V3Mo3Sb2 (R32) / SevenNet-l3i5 (machine-learned potential) / shear modulus (Hill average) 48.71 GPa / Young's modulus (Hill average) 134.6 GPa / elastic constant C11 250.3 GPa / elastic constant C12 159.4 GPa / elastic constant C13 156.8 GPa / elastic constant C33 255.0 GPa
hafnium zirconium sulfide HfZr₂S₆ (P3̄1m, #162), on the lattice of HfTi2S6 / r2SCAN+D3(BJ) / shear modulus (Hill average) 37.63 GPa / Young's modulus (Hill average) 94.81 GPa / elastic constant C11 195.2 GPa / elastic constant C12 51.67 GPa / elastic constant C13 21.62 GPa
SrCa₃Co₂Ag₂N₂ (Fmmm, #69) / SevenNet-0 (machine-learned potential) / shear modulus (Hill average) 27.46 GPa / Young's modulus (Hill average) 72.26 GPa / Poisson's ratio (Hill average) 0.316 / longitudinal speed of sound in a polycrystal 4.593 km/s / transverse speed of sound in a polycrystal 2.384 km/s / elastic Debye temperature 294.8 K
ZrFeCoIn intermetallic (F4̄3m, #216) / PET-OMat-S (machine-learned potential) / shear modulus (Hill average) 83.93 GPa / Young's modulus (Hill average) 210.4 GPa / elastic constant C11 246.8 GPa / elastic constant C12 90.27 GPa / elastic constant C44 87.95 GPa / Poisson's ratio (Hill average) 0.254
rubidium cadmium bismuth bromide RbCdBiBr₆ (P312, #149), on the lattice of CsCdBiBr6 / DFT-PBEsol / shear modulus (Hill average) 3.75 GPa / Young's modulus (Hill average) 9.84 GPa / elastic constant C11 19.13 GPa / elastic constant C12 9.05 GPa / elastic constant C13 5.24 GPa
La₂NOCl (P3m1, #156) / SG4 / shear modulus (Hill average) 32.74 GPa / Young's modulus (Hill average) 85.10 GPa / elastic constant C11 137.5 GPa / elastic constant C12 79.49 GPa / elastic constant C13 39.06 GPa
CaZrSeO₆ (P312, #149), on the lattice of CaZrTeO6 / PET-OMat-S (machine-learned potential) / shear modulus (Hill average) 37.12 GPa / Young's modulus (Hill average) 94.68 GPa / elastic constant C11 183.4 GPa / elastic constant C12 85.20 GPa / elastic constant C13 23.62 GPa / elastic constant C33 80.70 GPa
CsAcSe2 (P63/mmc) / SevenNet-l3i5 (machine-learned potential) / shear modulus (Hill average) 11.33 GPa / Young's modulus (Hill average) 29.46 GPa / elastic constant C11 46.50 GPa / elastic constant C12 21.42 GPa / elastic constant C13 14.57 GPa / elastic constant C33 32.43 GPa
ZrAgAl (Imma) / PET-MAD-S 1.6 (machine-learned potential) / shear modulus (Hill average) 67.28 GPa / Young's modulus (Hill average) 167.5 GPa / Poisson's ratio (Hill average) 0.245 / longitudinal speed of sound in a polycrystal 5.360 km/s / transverse speed of sound in a polycrystal 3.114 km/s / elastic Debye temperature 392.3 K
Ta₂V₂NbCr₇Mo₄ (I4̄2m, #121) / SevenNet-l3i5 (machine-learned potential) / shear modulus (Hill average) 42.69 GPa / Young's modulus (Hill average) 120.8 GPa / elastic constant C11 288.7 GPa / elastic constant C12 208.7 GPa / elastic constant C13 208.0 GPa / elastic constant C33 295.6 GPa
MgPd₂Ga intermetallic (Fm3̄m, #225) / PET-OMat-S (machine-learned potential) / shear modulus (Hill average) 22.62 GPa / Young's modulus (Hill average) 63.73 GPa / elastic constant C11 121.8 GPa / elastic constant C12 113.3 GPa / elastic constant C44 56.68 GPa / Poisson's ratio (Hill average) 0.408
Na4SrAs2 (R-3m) / PET-MAD-S 1.6 (machine-learned potential) / shear modulus (Hill average) 18.27 GPa / Young's modulus (Hill average) 45.16 GPa / elastic constant C11 59.86 GPa / elastic constant C12 22.11 GPa / elastic constant C13 12.48 GPa / elastic constant C33 46.80 GPa
cadmium mercury zinc selenide CdHgZnSe₃ (P3m1, #156), on the lattice of CdHgZnS3 / Stillinger-Weber (force field) / shear modulus (Hill average) 27.84 GPa / Young's modulus (Hill average) 75.21 GPa / elastic constant C11 113.3 GPa / elastic constant C12 59.48 GPa / elastic constant C13 68.11 GPa / elastic constant C33 146.3 GPa
Na₂CdSiS₄ (I4̄2m, #121) / PET-MAD-S 1.6 (machine-learned potential) / shear modulus (Hill average) 8.82 GPa / Young's modulus (Hill average) 24.71 GPa / elastic constant C11 52.62 GPa / elastic constant C12 42.64 GPa / elastic constant C13 29.71 GPa / elastic constant C33 66.21 GPa
V9Nb2 (C2/m) / PET-OMAD-S (machine-learned potential) / shear modulus (Hill average) 16.83 GPa / Young's modulus (Hill average) 48.76 GPa / Poisson's ratio (Hill average) 0.449 / longitudinal speed of sound in a polycrystal 5.077 km/s / transverse speed of sound in a polycrystal 1.544 km/s / elastic Debye temperature 218.5 K
lithium magnesium chloride Li₂MgCl₄ (Cmmm, #65) / PET-MAD-S 1.6+D3(BJ) (machine-learned potential) / shear modulus (Hill average) 19.82 GPa / Young's modulus (Hill average) 48.49 GPa / Poisson's ratio (Hill average) 0.223 / longitudinal speed of sound in a polycrystal 4.967 km/s / transverse speed of sound in a polycrystal 2.965 km/s / elastic Debye temperature 366.5 K